DFT results

Mg$_{8}$Ir$_{2}$Bi (Cm, monoclinic) | DFT-r2SCAN | iridium electric field gradient (V$_{zz}$) 5.92 ×10²¹ V/m² | η of the EFG at Ir 0.90 | unsigned quadrupole coupling constant (QCC) of Ir 117 MHz | highest ν$_{NQR}$(Ir) 65.9 MHz | η of the EFG at Bi 0.14
Ba$_{2}$HgThS$_{5}$ (Cmc2$_{1}$, orthorhombic) | r2SCAN+rVV10 | mercury electric field gradient (V$_{zz}$) 45.7 ×10²¹ V/m² | η of the EFG at Hg 0.40 | unsigned quadrupole coupling constant (QCC) of Hg 427 MHz | highest ν$_{NQR}$(Hg) 219 MHz
NiPdPtSn (P4/nmm, tetragonal) | DFT-r2SCAN | platinum electric field gradient (V$_{zz}$) -10.7 ×10²¹ V/m² | η of the EFG at Pt 0.00
Sc3Ru2Ir (P4/mmm) | DFT-r2SCAN | iridium electric field gradient (V$_{zz}$) -3.15 ×10²¹ V/m² | η of the EFG at Ir 0.00
PtAuTe$_{4}$ (C2/m, monoclinic) | r2SCAN+rVV10 | platinum electric field gradient (V$_{zz}$) 5.25 ×10²¹ V/m² | η of the EFG at Pt 0.03 | gold electric field gradient (V$_{zz}$) -11.2 ×10²¹ V/m² | η of the EFG at Au 0.21 | unsigned quadrupole coupling constant (QCC) of Au 148 MHz | highest ν$_{NQR}$(Au) 74.6 MHz
SrMg$_{2}$Au (Cmcm, orthorhombic) | DFT-r2SCAN | gold electric field gradient (V$_{zz}$) 17.6 ×10²¹ V/m² | η of the EFG at Au 0.92 | unsigned quadrupole coupling constant (QCC) of Au 232 MHz | highest ν$_{NQR}$(Au) 131 MHz
La$_{11}$Au$_{4}$In$_{9}$ (Cmmm, orthorhombic) | DFT-r2SCAN | gold electric field gradient (V$_{zz}$) 28.3 ×10²¹ V/m² | η of the EFG at Au 0.28 | unsigned quadrupole coupling constant (QCC) of Au 374 MHz | highest ν$_{NQR}$(Au) 189 MHz
RuIrPdPt (P4mm) | DFT-r2SCAN | platinum electric field gradient (V$_{zz}$) 4.65 ×10²¹ V/m² | η of the EFG at Pt 0.00
Ta$_{5}$Mo$_{4}$Ir (P4/mmm, tetragonal) | DFT-r2SCAN | iridium electric field gradient (V$_{zz}$) -27.7 ×10²¹ V/m² | η of the EFG at Ir 0.00 | unsigned quadrupole coupling constant (QCC) of Ir 546 MHz | highest ν$_{NQR}$(Ir) 273 MHz
AuSb2S2 (P21/m) | r2SCAN+rVV10 | gold electric field gradient (V$_{zz}$) 29.6 ×10²¹ V/m² | η of the EFG at Au 0.10 | unsigned quadrupole coupling constant (QCC) of Au 392 MHz | highest ν$_{NQR}$(Au) 196 MHz
CaCoIrGe2 (I-4m2) | DFT-r2SCAN | iridium electric field gradient (V$_{zz}$) 3.21 ×10²¹ V/m² | η of the EFG at Ir 0.11 | unsigned quadrupole coupling constant (QCC) of Ir 63.3 MHz | highest ν$_{NQR}$(Ir) 31.7 MHz
C$_{16}$H$_{16}$HgN$_{2}$O$_{8}$S$_{2}$ (P-1, triclinic) | r2SCAN+rVV10 | nitrogen electric field gradient (V$_{zz}$) -0.30 ×10²¹ V/m² | η of the EFG at N 0.44 | unsigned quadrupole coupling constant (QCC) of N 0.151 MHz | mercury electric field gradient (V$_{zz}$) -43.8 ×10²¹ V/m² | η of the EFG at Hg 0.58
SrPtSi$_{2}$ (Cmcm, orthorhombic) | DFT-r2SCAN | platinum electric field gradient (V$_{zz}$) -8.96 ×10²¹ V/m² | η of the EFG at Pt 0.76
Rh$_{3}$AuGa$_{2}$ (P4/mmm, tetragonal) | DFT-r2SCAN | gold electric field gradient (V$_{zz}$) 4.28 ×10²¹ V/m² | η of the EFG at Au 0.00 | unsigned quadrupole coupling constant (QCC) of Au 56.6 MHz | highest ν$_{NQR}$(Au) 28.3 MHz
C$_{12}$H$_{12}$HgN$_{6}$O$_{8}$ (P-1, triclinic) | r2SCAN+rVV10 | mercury electric field gradient (V$_{zz}$) -39.0 ×10²¹ V/m² | η of the EFG at Hg 0.68 | unsigned quadrupole coupling constant (QCC) of Hg 365 MHz | highest ν$_{NQR}$(Hg) 196 MHz
PdAu$_{2}$Al$_{6}$ (Immm, orthorhombic) | DFT-r2SCAN | gold electric field gradient (V$_{zz}$) 1.10 ×10²¹ V/m² | η of the EFG at Au 0.23
Cs$_{2}$CuHgCl$_{6}$ (I4/mmm, tetragonal) | r2SCAN+U+rVV10 | mercury electric field gradient (V$_{zz}$) -42.1 ×10²¹ V/m² | η of the EFG at Hg 0.00 | unsigned quadrupole coupling constant (QCC) of Hg 394 MHz | highest ν$_{NQR}$(Hg) 197 MHz
TaRhIr2 (P4/mmm) | DFT-r2SCAN | iridium electric field gradient (V$_{zz}$) 4.47 ×10²¹ V/m² | η of the EFG at Ir 0.63 | unsigned quadrupole coupling constant (QCC) of Ir 88.2 MHz | highest ν$_{NQR}$(Ir) 47.0 MHz
MoOF2 (I4/m) | r2SCAN+U | oxygen electric field gradient (V$_{zz}$) -0.60 ×10²¹ V/m² | η of the EFG at O 0.00 | unsigned quadrupole coupling constant (QCC) of O 0.371 MHz | highest ν$_{NQR}$(O) 0.111 MHz | fluorine electric field gradient (V$_{zz}$) 13.4 ×10²¹ V/m² | η of the EFG at F 0.20
La$_{2}$PdAu (Amm2, orthorhombic) | DFT-r2SCAN | gold electric field gradient (V$_{zz}$) 15.3 ×10²¹ V/m² | η of the EFG at Au 0.07
Tl2HgPdCl6 (C2/m) | r2SCAN+rVV10 | mercury electric field gradient (V$_{zz}$) -53.0 ×10²¹ V/m² | η of the EFG at Hg 0.14 | unsigned quadrupole coupling constant (QCC) of Hg 496 MHz | highest ν$_{NQR}$(Hg) 249 MHz
CaMgAuGa (Cmc2$_{1}$, orthorhombic) | DFT-r2SCAN | gold electric field gradient (V$_{zz}$) 23.5 ×10²¹ V/m² | η of the EFG at Au 0.14 | unsigned quadrupole coupling constant (QCC) of Au 311 MHz | highest ν$_{NQR}$(Au) 156 MHz
RhAuSn$_{4}$ (Pbam, orthorhombic) | DFT-r2SCAN | gold electric field gradient (V$_{zz}$) -12.8 ×10²¹ V/m² | η of the EFG at Au 0.04 | unsigned quadrupole coupling constant (QCC) of Au 169 MHz | highest ν$_{NQR}$(Au) 84.5 MHz
Ta$_{2}$NiPt (P4mm, tetragonal) | DFT-r2SCAN | platinum electric field gradient (V$_{zz}$) -17.0 ×10²¹ V/m² | η of the EFG at Pt 0.00
Sr$_{3}$Ir$_{2}$Ge$_{3}$ (Cmcm, orthorhombic) | DFT-r2SCAN | iridium electric field gradient (V$_{zz}$) 15.1 ×10²¹ V/m² | η of the EFG at Ir 0.06 | unsigned quadrupole coupling constant (QCC) of Ir 299 MHz | highest ν$_{NQR}$(Ir) 149 MHz
BaPtGa$_{4}$ (Cmcm, orthorhombic) | DFT-r2SCAN | platinum electric field gradient (V$_{zz}$) -4.30 ×10²¹ V/m² | η of the EFG at Pt 0.59
AuIrBr$_{4}$ (C2/c, monoclinic) | r2SCAN+rVV10 | gold electric field gradient (V$_{zz}$) -36.7 ×10²¹ V/m² | η of the EFG at Au 0.04 | unsigned quadrupole coupling constant (QCC) of Au 485 MHz | highest ν$_{NQR}$(Au) 242 MHz | iridium electric field gradient (V$_{zz}$) 5.28 ×10²¹ V/m² | η of the EFG at Ir 0.01
VNiRuPt (Pmmm, orthorhombic) | DFT-r2SCAN | platinum electric field gradient (V$_{zz}$) 12.3 ×10²¹ V/m² | η of the EFG at Pt 0.29
La$_{8}$Co$_{2}$C (C2/m, monoclinic) | DFT-r2SCAN | cobalt electric field gradient (V$_{zz}$) -5.75 ×10²¹ V/m² | η of the EFG at Co 0.48 | unsigned quadrupole coupling constant (QCC) of Co 58.4 MHz | highest ν$_{NQR}$(Co) 12.2 MHz | carbon electric field gradient (V$_{zz}$) 0.35 ×10²¹ V/m² | η of the EFG at C 0.27
NaLi2IrCl6 (R3) | DFT-r2SCAN | iridium electric field gradient (V$_{zz}$) 0.35 ×10²¹ V/m² | η of the EFG at Ir 0.00
Mg8Pt2Ag (Imm2) | DFT-r2SCAN | platinum electric field gradient (V$_{zz}$) 3.93 ×10²¹ V/m² | η of the EFG at Pt 0.54
Pt$_{2}$SnGe$_{2}$ (C2/m, monoclinic) | DFT-r2SCAN | platinum electric field gradient (V$_{zz}$) -12.4 ×10²¹ V/m² | η of the EFG at Pt 0.28